Compound & Space group & Functional & Formation energy referenced to the F$\bar{4}$3m phases of GaAs and GaSb [meV atom⁻¹] \\
\hline
Ga$_8$Sb$_7$As & F$\bar{4}$3m, #216 & PET-MAD-S 1.6+D3(BJ) (machine-learned potential) & 11.92 \\